NbN (Fm-3m), in shear on (111) along [-1-12], other stresses relaxed
functional: r²SCAN
remark: in r2SCAN the structure is unstable, or nearly so, even before it's strained
relative change in shear-plane spacing at 35% shear strain: 13.4 %

gaseous Sb(SH)3, name: tris(sulfanyl)antimony
functional: binary-encounter-Bethe (BEB) theory on G0W0 levels//ωB97X-D3(BJ)
remark: not checked against measurements
total electron-impact ionization cross section at 10 eV: 0.266 Å²
total electron-impact ionization cross section at 12 eV: 1.70 Å²
total electron-impact ionization cross section at 15 eV: 4.68 Å²
total electron-impact ionization cross section at 20 eV: 9.20 Å²
total electron-impact ionization cross section at 30 eV: 14.6 Å²
total electron-impact ionization cross section at 50 eV: 17.8 Å²

Ir(CH2CCH2)(CO)3* → Ir(CO)3* + CH2CCH2* on CH3C-precovered Ir(111) (6.2 CH3C/nm²), surface cell area 1.61 nm²
functional: harmonic transition-state theory on optB88-vdW//rev-vdW-DF2
remark: the same calculation in rev-vdW-DF2 missed its lab check on clean surfaces' barriers; an adsorbed state may be short-lived
log10 of the forward rate constant in s⁻¹ at 200 °C: 10.1
log10 of the forward rate constant in s⁻¹ at 300 °C: 10.6
log10 of the forward rate constant in s⁻¹ at 400 °C: 10.9

IrAl (Pm-3m), W randomly substituted for Ir, concentration 6% on the iridium sublattice, 2.8 per 100 sites overall
functional: PBEsol
RMS atomic displacement from lattice sites: 0.04 Å
maximum principal strain of any cell against the equal-volume ideal crystal, uncertainty up to 2 percentage points: 0.3 %

gas-phase protolysis Pt(CH3)2CpI + HI → Pt(CH3)CpI2 + CH4
functional: ωB97X-D3(BJ)
d(Pt-C) for the reacting bond of reactant 1: 2.05 Å
Mayer bond order of the reacting Pt-C bond in the first reactant: 0.93
Hirshfeld partial charge on the Pt atom of the first reactant: 0.45 e
R_H–I (reacting bond in reactant 2): 1.61 Å
BO_Mayer(H–I) of the reacting bond in reactant 2: 0.99

SiO2 on Si0.5Ge0.5(001) pseudomorphic to Si, interstitial H (charge 0; spin moment 1 μB; 0.6 Å into the amorphous SiO2 from the interface; nearest its centre are H at 0.0 Å, Si at 1.5 Å and O at 2.5 Å) in a stack
functional: PBEsol on HSE06 geometries
remark: atoms' shifts narrowly missed their lab check; one small model of the interface; the alloy is an ordered stand-in; includes a wider rearrangement of the stack
initial-state O 1s XPS shift produced by the defect at a single atomic site 3.6 Å from its center: 0.02 eV
initial-state Si 2p XPS shift produced by the defect at a single atomic site 3.6 Å from its center: 0.07 eV

thermal ALD process for Mo2N with a MoO2Cl2 dose, then a NH3 dose, on Mo/N-terminated β-Mo2N(001), doses: 10 Pa for 2 s then 100 Pa for 10 s, with 5 s purges
functional: a mean-field microkinetic model on optB88-vdW//rev-vdW-DF2 (worse than guessing on published processes)
remark: this model missed its lab check; the model lacks some of a nitride's states, so a lack of growth may be false; saturation is unsure, as dense layers rebuild the surface; no growth of Mo2N, with solid MoO2 favoured; that may be false, as this functional puts deposition too far uphill; not yet steady
net Mo atom uptake per ALD cycle at 300 °C: 0.026 atoms/nm²
net N atom uptake per ALD cycle at 300 °C: 0.026 atoms/nm²

monoclinic HfO2 (P21/c), Lu on Hf's site, charge +1, spin 1, about C1 symmetry, nucleus: O with 3 Hf at 2.05 to 2.17 Å, 3.86 Å from the atom with the most spin
functional: r2SCAN on HSE06 geometries
remark: a lower, rearranged state exists; in a test radical the isotropic part was over 25% off the all-electron value
Fermi contact hyperfine coupling a_iso of ¹⁷O: -12.4 MHz
¹⁷O dipolar hyperfine coupling T (A∥ = a_iso + 2T): -12.8 MHz

Mo(110) with 0.5 ML O in threefold hollows, (2×1), one impact of a neutral 50 eV Ar atom, incident at 55° from the normal, on a line that passes 1.28 Å from O 1.1 Å above the top and 1.56 Å from Mo at the top, slab at 0 K, at the moment of the greatest force on the projectile
functional: r2SCAN molecular dynamics
remark: one trajectory, not a mean
force F exerted on the projectile: 19.2 eV/Å
distance r from the incident particle to the nearest O atom: 1.68 Å
depth of the incident particle beneath the highest host atom (negative when above): -1.70 Å
kinetic energy (KE) of the impinging particle: 30.50 eV

amorphous In-Ga-Zn oxide (In:Ga:Zn = 1:2:1), O atom (bonded to 3 Ga; 3.17 Å from the defect) at an O vacancy (charge +2; the missing O was bonded to 2 Ga and 1 Zn; nearest metals Zn at 2.1 Å, Ga at 2.3 Å, Ga at 2.9 Å, Ga at 3.0 Å and Zn at 3.7 Å)
functional: HSE06 on r2SCAN geometries
remark: such values missed their lab check; a learned potential made the glass
NQCC C_Q for ¹⁷O: 3.55 MHz

pristine ruthenium (0001) substrate, C atom (bonded to 3 H and B, and to Ru of the surface; one of 3 alike) of intact adsorbed BMe3, coverage 0.99 × 10¹⁴ cm⁻²
functional: RPBE ΔSCF on r2SCAN+rVV10 geometries
remark: its lab check passed, but had no case like this
C 1s BE (vs. EF, one-point calibration to experiment): 283.71 eV

(0001)-oriented β-Si3N4 with 6.0 NH2 and 6.0 NH surface species per nm², band of the antisymmetric C-H stretch of CH3 bonded to C (4 modes per cell) at the reacting site before the step N-Hf(NH2)(NEtMe)2* + NH3 → N-Hf(NH2)2(NEtMe)* + HNEtMe (earlier: Hf(NEtMe)4 binds at N-H and loses NEtMe as HNEtMe, then NH3 replaces the grafted group's NEtMe with NH2, releasing HNEtMe), cell area 1.5 nm²
functional: r2SCAN+rVV10
remark: such values missed their lab check in r2SCAN+rVV10
intensity-weighted centroid of the harmonic frequencies: 3078 cm⁻¹
Morse estimate of the anharmonic vibrational wave number: 2949 cm⁻¹
harmonic vibrational frequency upon H-to-D isotopic substitution: 2279 cm⁻¹

HfF4(-111), reaction HfH* + F* + H2(g) → HfH2* + HF(g) at a top Hf atom (originally bonded to 6 F), 1.78 nm² cell
functional: HSE06-D3(BJ)//r2SCAN+rVV10
remark: not checked against measurements
reaction energy ΔE for taking up the ligand: 1.99 eV

4H-SiC, O–Sc complex (O_i–Sc_Si), polytype 4H, total charge Q = -1, local symmetry Cs
functional: PBEsol at r2SCAN's lattice
O–C bond length at the defect: 1.404 Å

[Zn(NO3)3(H2O)3]- (solvent: water), octahedral, singlet, ligand bound by 3 O; ligand, in any protonation state: nitrate
functional: B3LYP-D4/C-PCM with no outer waters
largest harmonic vibrational wave number ν̃: 3794 cm⁻¹

added Sb atom in a-Zr41Si11N48, initial guess: largest voids, structure relaxed, mean across sites
functional: r²SCAN
remark: not checked against measurements; a learned potential made the glass
heat of solution relative to bulk Sb: 0.78 eV